## α-cristobalite SiO2(101) at 4.9 NH2/nm², etch step (*O)3Si(NH2) + H2O(g) → (*O)2Si(NH2)(OH) + *OH (H2O breaking the Si-O back bond), lateral cell size: 1.63 nm²
HSE06-D3(BJ)//r2SCAN+rVV10 results
remark: the surface is metastable, as it has a lower form
calculated E_g of the thin slab before reaction, surface states included: 6.06 eV
highest occupied level of the slab relative to the vacuum level before reaction: -6.70 eV
vacuum-referenced lowest unoccupied eigenvalue of the slab prior to the step: -0.63 eV
calculated thin-slab bandgap (transition state, surface states included): 5.51 eV
calculated E_gap (thin slab, incl. surface states, products adsorbed): 6.01 eV